the Boltzmann equation for a metal (on r²SCAN's electron-phonon coupling, with PBEsol's spin-orbit correction) run on RuPtBe₂ in Fm3̄m, cubic finished: mean free path of electrons at 300 K in r2SCAN, with any correction for spin-orbit coupling = 6.9 nm, phonon-limited resistivity at 300 K = 9.34 μΩ cm, resistivity at 300 K of a square wire 8 nm wide in r2SCAN, with any correction for spin-orbit coupling = 15.5 μΩ cm, Drude lifetime of the electrons at 300 K in r2SCAN, with any correction for spin-orbit coupling = 8.9 fs, ratio of the highest to the lowest resistivity by direction in r2SCAN, with any correction for spin-orbit coupling = 1.00, phonon-limited resistivity at 300 K along the best direction in r2SCAN, with any correction for spin-orbit coupling = 9.34 μΩ cm
r²SCAN run on SrSc₂F₈ (131̄) in C2/m, monoclinic finished: surface energy = 0.60 J/m²
r²SCAN+U run on Li₃Al₂CrO₆ in C2/m, monoclinic finished: volume = 8.3 Å³ per atom
Eliashberg theory (on r²SCAN's linear response, with PBEsol's spin-orbit correction) run on Sc₂NiPt in Fm3̄m, cubic, spin-orbit: if heavy finished: coherence length without defects in r2SCAN, with any correction for spin-orbit coupling = 3703 nm, product of λ and the phonons' mean square energy in r2SCAN, with any correction for spin-orbit coupling = 73 meV²
HSE run on Ca₃Al₃N₅ in P1̄, triclinic finished: theoretical least direct gap = 4.00 eV
r²SCAN run on Nd₃Ga₅SiO₁₄ in P3, trigonal finished: hydrostatic piezoelectric coefficient = 23.1 pC/N, least principal strain coefficient in a field along the polar axis = 6.5 pC/N, largest piezoelectric shear coefficient = 13.1 pC/N, largest coupling of a shear thickness vibration = 3.99 %
r²SCAN run on Ho₃Cd₈ in R3̄m, rhombohedral finished: volume = 23.2 Å³ per atom
r²SCAN, of the electrons alone, at long wavelengths run on MgCdSi2P4 in I-4 finished: birefringence = 0.011, refractive index = 2.940
Meep, on r²SCAN with the gap of HSE06 run on anosovite-type tantalum(V) nitride finished: wire-grid extinction ratio at 365 nm = 14.0 dB, wire-grid transmittance at 365 nm = 76 %
r²SCAN run on CuGaTeSe in I2₁2₁2₁, orthorhombic finished: formation energy = -0.44 eV per atom
r²SCAN run on Bi5Ti2O12 in C2/m (remark: the magnetic order is undecided) finished: largest atomic moment = 0.15 μB, magnetisation = 0.04 T, size of the spin polarisation at Fermi level = 5 %, lead of parallel spins over the best other order = 3 meV per magnetic atom
derived from AMSET without the carriers' screening of phonons (r²SCAN's bands fitted to HSE06's, with spin-orbit coupling), and from the phonons' Boltzmann equation (r²SCAN) run on Cu₂MgGeTe₄ in I4̄2m, tetragonal finished: peak figure of merit with electrons at 300 K for the calculated lattice = 0.0903